In2GaY2As in Amm2, #38, at 0.5 GPa
functional: PBE
DOS within ~0.2 eV of EF: 0.360 states/eV per atom